Calculated properties

[HSE] Ca2Pd3Si (R-3m): D(E) averaged from about 0.4 eV below to about 0.4 eV above EF = 0.246 states/eV per atom
[DFT-LDA] ordered Si₁.₅Ge₀.₅C (Cm), (010)-oriented surface, 9.3 Å thin film (remark: doubtful: it includes the strain energy of another functional's geometry): surface energy σ = 1.51 J/m²
[HSE] Tl5F3Br2 (C2/m), (010) surface, 6.4 Å film: ionization potential = 5.85 eV
[HSE] Rb₂AcOsO₆ (Fm3̄m), (110)-oriented surface, 12.3 Å thin film: D(E) averaged from about 0.2 eV below to about 0.2 eV above EF = 0.386 states/eV per atom
[HSE] La₂Cu₄As₂P (C222₁) (remark: doubtful: it includes the strain energy of another functional's geometry): formation energy from the elements = -0.74 eV per atom
[r²SCAN+D3(BJ)] VPdTe4 (Cm), sheet, 1 layer: formation energy from the elements = -0.23 eV per atom
[AM05] Zr₆C₃N (C2) (remark: doubtful: it includes the strain energy of another functional's geometry): mixing energy relative to Zr₃N₂ and Zr₃C₂ in the Immm structure = -14.67 meV/atom
[evGW0@r²SCAN] CsNaPbF₆ (P312), neutral fluorine vacancy defect, periodic cell with 27 atoms (remark: doubtful): theoretical largest Eg near the Fermi energy = 4.378 eV
[r²SCAN+SOC] Sr₂ZnGa₄Ge₃ (P4̄m2): D(E) averaged from about 0.4 eV below to about 0.4 eV above EF = 0.251 states/eV per atom
[DD-RSH-CAM] Ba₃MoO₆ (P2₁/c), substitutional rubidium impurity at the barium site (6-fold site), on 1 of 12 sublattice sites: theoretical largest Eg near the Fermi energy = 1.592 eV, theoretical occupied-unoccupied gap = 1.310 eV, net μ_spin per cell = 1 μ_B, largest atomic spin magnetic moment = 0.476 μ_B
[GGA-PBEsol] V₅MnSi₂ (P4̄m2): V/N = 12.1 Å3/atom
[HSE] TiCrIr₆ (P6̄m2), neutral chromium-on-iridium antisite (site 2 of 2), 24-atom host supercell, chemical potentials taken from the elemental phases (remark: doubtful: it includes the strain energy of another functional's geometry): formation energy = -1.09 eV
[BEEF-vdW] ordered YTe₀.₅Se₀.₅ (R3m), neutral tellurium-on-selenium antisite, periodic cell with 28 atoms (remark: doubtful: the average over energy may be far from the value at the Fermi level itself, and can even change the other way): D(E) averaged from about 0.4 eV below to about 0.4 eV above EF = 0.380 states/eV per atom
[SevenNet-0 (machine-learned potential)] NdSc₃O₈ (Cm): V/N = 11.9 Å3/atom
[HSE] K5AuP2 (R-3m), (11-20) surface, 11.1 Å film: electron affinity χ = 1.77 eV
[DFT-LDA] Sr₄YSe₅ (I4/m), neutral selenium vacancy defect (next to 4 Sr and 2 Y), 30-atom host supercell, chemical potentials taken from the elemental phases (remark: doubtful: it includes the strain energy of another functional's geometry): formation energy = 4.65 eV
[r²SCAN+D3(BJ)-ATM] KLuO₂ (P6₃/mmc), (112̄0)-oriented surface, 6.7 Å thin film: electron affinity χ = 0.93 eV
[WC] TlGaSe2 (I4/mcm), (100) surface, 15.9 Å film: electron affinity χ = 4.99 eV
[PBEsol+SOC] CoNi₅ (P2/m): theoretical band gap Eg = 0.00 eV
[BEEF-vdW] Sr₄Zn (I4/m), (101)-oriented surface, 11.2 Å thin film: D(E) averaged from about 0.2 eV below to about 0.2 eV above EF = 1.353 states/eV per atom
[HSE] LiCo6Ge6 (P-31m), Ga substituting for Ge (site 3 of 3), 1 in 18: substitution energy E_sub = 0.34 eV
[r²SCAN] SrIrZnO₅ (C2/c): D(E) averaged from about 0.4 eV below to about 0.4 eV above EF = 0.216 states/eV per atom, near-EF spin polarization = 30.76 %, largest atomic spin magnetic moment = 1.273 μ_B
[r²SCAN] Pd₂AgSn₄ (R3̄m): V/N = 22.1 Å3/atom
[AM05] Ge3C (Imm2): D(E) averaged from about 0.4 eV below to about 0.4 eV above EF = 0.094 states/eV per atom